DFT results

Within PBEsol, Hf substituting for Ti (6-fold site) in Ti5PdSb2 in C2/c (1 in 20) is found to have an electronic density of states near the Fermi level (within about 0.4 eV) of 1.195 states/eV per atom. Ru4Ir in R-3m was studied in HSE06 (remark: doubtful: it includes the strain energy of another functional's geometry), where its ΔHf equals 0.09 eV atom⁻¹. Cu2InSeS2 in Cc was studied in LDA (remark: doubtful: it includes the strain energy of another functional's geometry), where its ΔHf equals -0.40 eV atom⁻¹. The (110) surface of Mg5ZnO6 in P-4m2 (film thickness 4.0 Å) was studied in HSEsol (remark: doubtful: it includes the strain energy of another functional's geometry), where its surface energy per unit area equals 1.18 J m-2. Silver substituting for palladium (site 1 of 5) in MgVPd14 in P4/mmm (1 out of 28) was studied in PBEsol, where its electronic density of states near the Fermi level (within about 0.4 eV) equals 1.152 states/eV per atom, its spin polarisation in the vicinity of the Fermi level equals 5.53 % and its largest local spin magnetic moment μ_spin equals 0.550 μ_B. Within PET-OMat-S (machine-learned potential), Mo2As3P in P1 is found to have a ΔHf of -0.25 eV atom⁻¹. Within r2SCAN, the (100) surface of Y4Al2O in I4/mmm (6.8 Å film) is found to have an electron work function of 2.91 eV. Bismuth substituting for antimony in rhombohedral antimony(III) telluride in R-3m (1 out of 14) was studied in HSE06 (remark: doubtful: it includes the strain energy of another functional's geometry), where its substitution energy E_sub equals -0.33 eV. Within PBEsol, a (001)-oriented film of CoRh2Te4 (approximately 12 Å thick, indexed in the ordered unit cell, with Se on the outermost Te sites) is found to have an electronic density of states near the Fermi level (within about 0.2 eV) of 0.756 states/eV per atom. Within HSE06, nickel substituting for aluminum in zinc aluminum telluride (ZnAl2Te4) in P-42m (1 out of 8) (remark: doubtful) is found to have a calculated width of the largest electronic gap close to EF of 0.558 eV and a calculated occupied-unoccupied gap of 0.556 eV. The (010) surface of AgCuAl in P21/m (film thickness 4.4 Å) was studied in EAM (force field), where its surface energy per unit area equals 1.13 J m-2. Within r2SCAN+SOC, ordered In0.5Ga0.5P0.25Sb0.75 in R-3m is found to have an electronic density of states near the Fermi level (within about 0.2 eV) of 0.436 states/eV per atom. Within HSE06, the (11-20) surface of ZrNb3CN3 in P3m1 (film thickness 6.1 Å) is found to have an electron work function of 3.88 eV. Ca4RhAu3 in R-3m was studied in PBEsol, where its electronic density of states near the Fermi level (within about 0.4 eV) equals 0.470 states/eV per atom. Within HSE06, the (010) surface of Pb4SnSe2Te3 in C2/m (film thickness 8.9 Å) is found to have a calculated minimum direct band gap of 1.500 eV. Within PBEsol, the (100) surface of K2CdSiTe4 in I-42m (8.5 Å film) is found to have a surface energy per unit area of 0.21 J m-2. Within WC, the (100) surface of Y2Pt2In in P4/mbm (3.8 Å film) is found to have an electron work function of 2.17 eV. Within r2SCAN, a neutral C vacancy (next to 6 Ta) in HfTa2VC3 in R3m (28-atom cell, from the pure elements) is found to have an E_f of 0.49 eV. Within HLE16, the (11-20) surface of Sr2YSbO6 in R-3 (film thickness 11.7 Å) is found to have an EA of 4.07 eV. LaRh3In4 in Im-3m was studied in PBEsol, where its ΔHf equals 0.06 eV atom⁻¹. Within PBEsol, Au substituting for Si in Mg2SiO4 in P-3m1 (1 in 6) is found to have a net spin magnetization integrated over the cell of 1 μ_B and a largest local spin magnetic moment μ_spin of 0.496 μ_B. Sc7Si2Te2 in Imm2 was studied in OFR2, where its electronic density of states near the Fermi level (within about 0.4 eV) equals 0.959 states/eV per atom. LaW8C9 in R3m (pair in the close arrangement) was studied in HISS (remark: doubtful: it includes the strain energy of another functional's geometry), where its energy change ΔE on forming the pair from isolated defects equals -4.366 eV. chalcopyrite copper gallium telluride in I-42d was studied in r2SCAN, where its average volume per atom equals 27.3 Å³ per atom.